Zr₄TeS₃ in Pmm2; DFT-r2SCAN; heat of formation: -1.51 eV per atom
Cs₂Ni₂CoS₄ in Fmmm; r2SCAN+rVV10; electron band mass: 1.17 m0
Sc₂Mn₂Ni₃Rh in Fmmm; DFT-r2SCAN; heat of formation: -0.48 eV per atom
Al₂Se₃ in R-3c; DFT-PBEsol; calculated VBM–CBM gap: 1.26 eV [measured: Al2Se3 (defect wurtzite, P63mc): band gap = 3.1 eV (300 K)]
TiAu₂ in I4/mmm, (100)-plane biaxial strain: -1.2%; DFT-r2SCAN; net magnetic moment μ: 0.17 Bohr magnetons per atom
SrZnGa₄ in P6/mmm; rMS-RPBEl; V/N: 21.1 A^3/atom
Sc₂Te₂S in R-3m; vdW-DF-C09 (remark: without LO-TO splitting); highest Γ-point phonon frequency: 278 cm^-1
HgIn4Bi4Se in R3m; GAM; V/N: 42.0 A^3/atom
SnTiSe₂Te₂ in P2/m; optB88-vdW; density of states within about 0.2 eV of the Fermi energy: 0.395 states/eV per atom
InGa7Se6S2 in P3m1, +2% uniaxial strain along [11-20]; MACE-MPA-0+D3(BJ) (machine-learned potential); V/N: 24.8 A^3/atom
SnGeSi₄ in P3m1, -1.6% axial strain in the [0001] direction; SCAN+rVV10; density of states within about 0.4 eV of the Fermi energy: 0.063 states/eV per atom
TaNb₃C₂Sb₂ in P3m1; DFT (LDA); density of states within about 0.2 eV of the Fermi energy: 0.534 states/eV per atom